Simulation summary

With hybrid DFT (HSE06), we obtain for NbAgCs2Se4 in C2/c, No. 15 a unit cell dimension a of 6.169 Å, a cell parameter along the b axis of 14.88 Å and a lattice constant c of 25.80 Å.